| Crystal | Space group | Theory | Intrinsic a-axis conductivity per unit relaxation time (σa/τ) at T = 600 K [×10¹⁸ per Ω m s] | Intrinsic a-axis conductivity per unit relaxation time (σa/τ) at T = 900 K [×10¹⁸ per Ω m s] | Undoped conductivity σ along lattice vector c divided by scattering time τ at 600 K [×10¹⁸ per Ω m s] | Undoped conductivity σ along lattice vector c divided by scattering time τ at 900 K [×10¹⁸ per Ω m s] |
|---|---|---|---|---|---|---|
| tetragonal Ag2CuSbS4 | I-42m | HSE06 + SOC | 0.0062 | 0.11 | 0.0046 | 0.079 |